Simulation summary

compound; symmetry; theory; result
C24H20Cl2N4; P-1; r²SCAN+rVV10; "mean Bader basin volume (C) 9.4 Å³; mean Bader basin volume (H) 6.7 Å³; mean Bader basin volume (N) 15.1 Å³; mean Bader basin volume (Cl) 29.4 Å³"
IrInSe3; P3; r2SCAN; "mean Bader basin volume (In) 17.5 Å³; mean Bader basin volume (Ir) 17.8 Å³; mean Bader basin volume (Se) 28.0 Å³"
C2H9AsN4O4S; P-1; r²SCAN+rVV10; "mean Bader basin volume (C) 5.9 Å³; mean Bader basin volume (H) 2.4 Å³; mean Bader basin volume (As) 7.9 Å³; mean Bader basin volume (O) 17.1 Å³; mean Bader basin volume (N) 16.1 Å³; mean Bader basin volume (S) 33.3 Å³"
SrCa3Si4; Pmm2; r2SCAN; "mean Bader basin volume (Sr) 20.4 Å³; mean Bader basin volume (Ca) 15.4 Å³; mean Bader basin volume (Si) 32.9 Å³"
Lu4Hf3O12; P-1; r2SCAN; "mean Bader basin volume (Lu) 11.7 Å³; mean Bader basin volume (Hf) 10.2 Å³; mean Bader basin volume (O) 13.5 Å³"
TeSe2; C2/m; r²SCAN+rVV10; "mean Bader basin volume (Te) 37.1 Å³; mean Bader basin volume (Se) 29.6 Å³"
H3O7UV; P2_1/c; r²SCAN+rVV10; "mean Bader basin volume (U) 14.1 Å³; mean Bader basin volume (V) 7.1 Å³; mean Bader basin volume (O) 15.8 Å³; mean Bader basin volume (H) 1.4 Å³"
ordered SrGe0.5Si0.5; Amm2; r2SCAN; "mean Bader basin volume (Sr) 21.5 Å³; mean Bader basin volume (Ge) 35.3 Å³; mean Bader basin volume (Si) 34.7 Å³"
CuNi2; I4/mmm; r2SCAN; "mean Bader basin volume (Ni) 10.8 Å³; mean Bader basin volume (Cu) 10.9 Å³"
InZn2Ag7Sb2; Cmmm; r2SCAN; "mean Bader basin volume (Ag) 18.9 Å³; mean Bader basin volume (Zn) 14.9 Å³; mean Bader basin volume (In) 18.5 Å³; mean Bader basin volume (Sb) 24.9 Å³"
PaNaRbBr6; P-31c; r²SCAN+rVV10; "mean Bader basin volume (Rb) 29.5 Å³; mean Bader basin volume (Na) 9.5 Å³; mean Bader basin volume (Pa) 20.8 Å³; mean Bader basin volume (Br) 44.7 Å³"
Al4In3ZnBa2; P-4m2; r2SCAN; "mean Bader basin volume (Ba) 27.8 Å³; mean Bader basin volume (Zn) 23.6 Å³; mean Bader basin volume (In) 32.3 Å³; mean Bader basin volume (Al) 20.0 Å³"
LaTa7O19; P-6c2; r2SCAN; "mean Bader basin volume (La) 18.8 Å³; mean Bader basin volume (Ta) 8.9 Å³; mean Bader basin volume (O) 13.2 Å³"
Y2B5; C2/c; r2SCAN; "mean Bader basin volume (Y) 16.3 Å³; mean Bader basin volume (B) 11.1 Å³"
CrFe3; Immm; r2SCAN; "mean Bader basin volume (Cr) 11.1 Å³; mean Bader basin volume (Fe) 12.0 Å³"
Th6TcPb2; P-62m; r2SCAN; "mean Bader basin volume (Th) 29.1 Å³; mean Bader basin volume (Tc) 25.8 Å³; mean Bader basin volume (Pb) 34.0 Å³"
UCeLiSe4; Imma; r²SCAN+rVV10; "mean Bader basin volume (Li) 4.5 Å³; mean Bader basin volume (Ce) 21.2 Å³; mean Bader basin volume (U) 20.9 Å³; mean Bader basin volume (Se) 40.5 Å³"
In3PtMg12; P4/mmm; r2SCAN; "mean Bader basin volume (Mg) 9.8 Å³; mean Bader basin volume (Pt) 58.6 Å³; mean Bader basin volume (In) 53.2 Å³"
C12H18; R-3; r²SCAN+rVV10; "mean Bader basin volume (C) 9.6 Å³; mean Bader basin volume (H) 6.3 Å³"
PdFe3As4; Pm; r2SCAN; "mean Bader basin volume (Fe) 11.0 Å³; mean Bader basin volume (Pd) 15.7 Å³; mean Bader basin volume (As) 17.8 Å³"
C17H11NO; P-1; r²SCAN+rVV10; "mean Bader basin volume (C) 10.6 Å³; mean Bader basin volume (H) 6.3 Å³; mean Bader basin volume (O) 13.6 Å³; mean Bader basin volume (N) 22.3 Å³"
Ga5CoMg; P4/mmm; r2SCAN; "mean Bader basin volume (Mg) 5.8 Å³; mean Bader basin volume (Co) 13.9 Å³; mean Bader basin volume (Ga) 18.4 Å³"
CrSiSe3; R-3; r²SCAN+rVV10; "mean Bader basin volume (Cr) 11.1 Å³; mean Bader basin volume (Si) 10.4 Å³; mean Bader basin volume (Se) 29.5 Å³"
Pt4Rh4Mo; I4/mmm; r2SCAN; "mean Bader basin volume (Mo) 11.8 Å³; mean Bader basin volume (Rh) 14.0 Å³; mean Bader basin volume (Pt) 15.7 Å³"
SnHgCuAgS4; I-4; r2SCAN; "mean Bader basin volume (Ag) 22.1 Å³; mean Bader basin volume (Cu) 14.0 Å³; mean Bader basin volume (Hg) 24.9 Å³; mean Bader basin volume (Sn) 19.1 Å³; mean Bader basin volume (S) 25.8 Å³"
Ce2In; P63/mmc; r2SCAN; "mean Bader basin volume (Ce) 26.8 Å³; mean Bader basin volume (In) 37.5 Å³"
PtTe5; C2/m; r²SCAN+rVV10; "mean Bader basin volume (Pt) 21.5 Å³; mean Bader basin volume (Te) 30.2 Å³"
HfMnO4; P2/c; r²SCAN+U; "mean Bader basin volume (Mn) 6.7 Å³; mean Bader basin volume (Hf) 9.8 Å³; mean Bader basin volume (O) 11.3 Å³"
cubic SrVO3; Pm-3m; r²SCAN+U; "mean Bader basin volume (Sr) 14.9 Å³; mean Bader basin volume (V) 6.6 Å³; mean Bader basin volume (O) 11.7 Å³"
ZrInNiSe3; Cmcm; r2SCAN; "mean Bader basin volume (Ni) 13.2 Å³; mean Bader basin volume (In) 25.5 Å³; mean Bader basin volume (Zr) 13.4 Å³; mean Bader basin volume (Se) 28.0 Å³"
CuHf4Si4; C2/m; r2SCAN; "mean Bader basin volume (Hf) 14.6 Å³; mean Bader basin volume (Cu) 14.2 Å³; mean Bader basin volume (Si) 18.6 Å³"
Mn12Yb2P7; P-6; r2SCAN; "mean Bader basin volume (Yb) 14.4 Å³; mean Bader basin volume (Mn) 11.5 Å³; mean Bader basin volume (P) 18.6 Å³"